First-principles data

Au4Cu5Zn(100) surface (space group C2/m, No. 12), t_film = 13.4 Å
functional: r2SCAN
work function: 4.68 eV

YRh2Zn4(100) surface (space group P42/mnm, No. 136), t_film = 11.0 Å
functional: HSE06
work function: 3.97 eV

Pt8Te(001) surface (space group I4/mmm, No. 139), t_film = 5.9 Å
functional: mBEEF
work function: 5.60 eV

TaMoB, film with its surfaces parallel to the (001) planes, ≈8-Å-thick layer with the outermost Mo substituted by Re, indices in the ordered crystal's lattice basis
functional: HSE06
work function: 3.92 eV

TaNi5(100) surface (space group Cmmm, No. 65), t_film = 3.6 Å
functional: HSE06
work function: 4.61 eV

HfPtNiIn (space group F-43m), (110) surface, 6.8 Å film
functional: r2SCAN
work function: 4.23 eV

CoNiAl6 (space group R3m), (11-20) surface, 4.1 Å film
functional: PBEsol
work function: 4.26 eV

Ta2RuNiSi2(11-20) surface (space group R3m, No. 160), t_film = 10.2 Å
functional: PBEsol
work function: 4.40 eV

ordered PdIn0.5Al0.5, film with its surfaces parallel to the (110) planes, ≈9-Å-thick layer
functional: rMS-RPBEl
work function: 4.50 eV

Cs2LiFeCl6, (110) film, about 14 Å thick, with I for the outermost Cl
functional: HISS
remark: doubtful: this k-mesh is coarse for a metal
work function: 5.94 eV

LaPtAs(11-20) surface (space group P-6m2, No. 187), t_film = 4.3 Å
functional: r2SCAN
work function: 3.57 eV

VCu2, film with its surfaces parallel to the (101) planes, around 10 Å thick, {331} surface in the parent cubic setting
functional: PBEsol
work function: 4.60 eV